DFT results

AlN, Co_Al center, charge +1, 5 unpaired electrons
functional: HSE06 hybrid DFT
Co self-force constant along the softest principal axis: 18.0 eV/Å²
intermediate principal on-site spring constant k_mid of cobalt: 20.4 eV/Å²
on-site IFC of Co (stiffest axis): 20.4 eV/Å²

AlSb, Co_Al center, charge -1, 3 unpaired electrons
functional: GGA-PBEsol
remark: its small supercell probably lowers the symmetry
Co self-force constant along the softest principal axis: 8.8 eV/Å²
intermediate principal on-site spring constant k_mid of cobalt: 8.8 eV/Å²
on-site IFC of Co (stiffest axis): 8.9 eV/Å²